Y2In4O9 (space group Cm) / r2SCAN / electron effective mass 0.26 m_e
Ca-Zn-Sn compound CaZn2Sn2 (space group P4/nmm), neutral Vac(Zn) (5-fold site), relative to the pure elements, supercell of 30 atoms / HSE06 (remark: doubtful: it includes the strain energy of another functional's geometry) / formation energy E_f -0.04 eV